Simulation summary

Q: What does rev-vdW-DF2 give for CuAgAu2O4 (space group P21/m)?
A: The density ρ is 9.139 g/cm3, the average nearest-neighbor distance is 1.960 Å, the a is 5.937 Å, the unit cell dimension b is 3.098 Å, the unit-cell edge length c is 12.60 Å and the angle between the a and c axes of the conventional cell is 99.24 °.

Task: estimate the DFT-HSE06 result for the (100) surface of WCrB (space group Immm) (4.6 Å film).
Answer: computed electronic band gap 0.00 eV

Q: What does DFT-r2SCAN give for a Ni_Al^{0} center (next to 6 Al, 6 Co and 2 Ni) in Co5Ni2Al7 (space group C2/m) (cell size N_atoms = 28)?
A: The DOS near E_F (about ±0.4 eV) is 0.384 states/eV per atom, the spin polarisation of the electronic states near the Fermi level is 18.06 %, the cell spin magnetic moment is 7.811 μ_B and the largest local magnetic moment (spin contribution) is 0.974 μ_B.

Task: estimate the DFT-PBEsol result for a neutral As vacancy in In2Al2P3As (space group Cmm2) (32-atom cell) (remark: doubtful: the moment doesn't fit the electron count, so bands are partly filled on this k-mesh).
Answer: cell spin magnetic moment 0.555 μ_B and largest local magnetic moment (spin contribution) 0.045 μ_B

Q: What does DFT-HSE06 give for a (110)-oriented surface of YAgCu (space group I4mm) (10.0 Å thick film)?
A: The DOS near E_F (about ±0.2 eV) is 0.379 states/eV per atom.

Task: estimate the mBEEF result for the (0001) surface of MgGa2 (space group P63/mmc) (10.2 Å film).
Answer: work function Φ 4.53 eV

Task: estimate the DFT-r2SCAN result for a Zr_Sc center in Sc3VO6 (space group R-3) (8.33% Zr substitution).
Answer: cell spin magnetic moment 9 μ_B and largest local magnetic moment (spin contribution) 1.991 μ_B

Q: What does WC give for PtAuGa2 (space group Pmc21) (remark: doubtful: it includes the strain energy of another functional's geometry)?
A: The E_form is -0.43 eV/atom.

Task: estimate the BEEF-vdW result for a Zn_Fe center in ScCoFeGe2 (space group I-4m2) (1 of 5 replaced).
Answer: DOS near E_F (about ±0.4 eV) 0.750 states/eV per atom

Q: What does DFT-PBEsol give for a (010) film of IrAsTe (about 12 Å thick)?
A: The ionisation energy is 5.03 eV.

Q: What does DFT-PBEsol give for ordered NaBr0.25Cl0.75 (space group Pm-3m)?
A: The maximum phonon frequency at Γ (simulation cell) is 196.5 cm⁻¹ and the ΔH_mix relative to NaCl (Fm-3m) and NaBr (Fm-3m) is 9.266 meV/atom.

Task: estimate the GW (G0W0@PBE) result for Ba3SrHf2Se8 (space group Pm).
Answer: computed electronic band gap 3.24 eV